hydroxylated α-cristobalite SiO$_2$(101) with 4.9 single silanols per nm², reaction O-SiH2(NEt2)* → O-SiH2(NHEt)* + CH2=CH2 (alkene elimination; following O-H* + SiH2(NEt2)2 → O-SiH2(NEt2)* + HNEt2; the grafted Si is bonded to one O of the surface), 1.63 nm² supercell
functional: transition-state theory on ωB97M-V//r²SCAN+rVV10 with a CCSD(T) cluster correction
remark: not checked against measurements
log10 of the rate constant of crossing the barrier in s⁻¹ (100 °C): -17.1
log10 of the rate constant of crossing the barrier in s⁻¹ (200 °C): -10.8
log10 of the rate constant of crossing the barrier in s⁻¹ (300 °C): -6.6
log10 of the rate constant of crossing the barrier in s⁻¹ (400 °C): -3.7

dissociative electron ionisation of an isolated AlH$_2$(NCO) molecule giving neutral AlH(NCO), H⁺ and 2 outgoing electrons
functional: B2GP-PLYP-D3(BJ)//ωB97X-D3(BJ)
remark: not checked against measurements
thermochemical threshold energy at 0 K: 17.09 eV

Ga$_2$O$_3$ with an amorphous structure, O atom (bonded to 3 Ga at 1.85 to 1.92 Å) (the lower in coupling of 2 such), sample 2, generated by quenching, no defect introduced
functional: r²SCAN
remark: such values missed their lab check; a learned potential made the glass
quadrupole coupling C_Q of ¹⁷O: 5.62 MHz
field-gradient asymmetry η: 0.39

O-substituted β-Si$_3$N$_4$(10-10) (initially bare, 2 N → 3 O per site, 1.5 sites/nm²), 1.32 nm² supercell
functional: r²SCAN+rVV10
remark: a rebuilt layer, which a real surface needn't reach
mean Bader charge before the modification (surface Si bonded to 1 O of the added atoms): 3.16 e
mean Bader charge after the modification (surface Si bonded to 1 O of the added atoms): 3.23 e
mean length of the intact back bonds to N before the modification (surface Si bonded to 1 O of the added atoms): 1.747 Å
mean length of the intact back bonds to N after the modification (surface Si bonded to 1 O of the added atoms): 1.738 Å

cuprite (Cu$_2$O), Cl at an interstitial site ($\mathrm{Cl_{i}}$)
functional: HSE06
remark: this charge state isn't settled
distance from the Cl atom to its nearest neighbour, Cu (charge +1): 2.20 Å

the gas-phase reaction SiMe3(NMe2) + H2O → SiMe3(OH) + HNMe2
functional: transition-state theory on CCSD(T)//PBE0-D3(BJ)
remark: not checked against measurements; the barrier from the reactants' complex may be much higher
log10 of the rate per molecule in s⁻¹ under 100 Pa of the co-reactant (200 °C): -7.6
log10 of the rate per molecule in s⁻¹ under 100 Pa of the co-reactant (300 °C): -5.9
log10 of the rate per molecule in s⁻¹ under 100 Pa of the co-reactant (400 °C): -4.8

uncovered Ru(0001) surface, reaction MoO2Cl2 → MoOCl2* + O* (dissociative adsorption), 1.01 nm² supercell
functional: rev-vdW-DF2//r²SCAN+rVV10
remark: not checked against measurements
adsorption energy before reaction (negative if bound): -3.12 eV
reaction energy (from the separated reactants to the product, at the best site found): -2.93 eV

TiN(001)/amorphous Al$_2$O$_3$/TiN(001) with an excess of 5.2 O atoms nm⁻², O vacancy (3.9 Å into the amorphous Al2O3 from the electrode's outer plane; nearest its centre are Al at 2.2 Å, Al at 2.2 Å and O at 2.3 Å) in a stack
functional: PBEsol on r²SCAN geometries
remark: atoms' shifts narrowly missed their lab check; one small model of the interface; the stack has a lower, rebuilt form
initial-state Al 2p binding-energy shift caused by the defect (one atom 2.2 Å from the defect's centre, the lower in value of 2 sorts there): 0.05 eV
initial-state Al 2p binding-energy shift caused by the defect (one atom 2.2 Å from the defect's centre, the higher in value of 2 sorts there): 0.36 eV
initial-state O 1s binding-energy shift caused by the defect (one atom 2.3 Å from the defect's centre): 0.20 eV
initial-state Al 2p binding-energy shift caused by the defect (one atom 2.4 Å from the defect's centre): 0.33 eV
initial-state O 1s binding-energy shift caused by the defect (one atom 2.4 Å from the defect's centre): 0.22 eV
initial-state O 1s binding-energy shift caused by the defect (one atom 2.7 Å from the defect's centre, the lower in value of 2 sorts there): 0.44 eV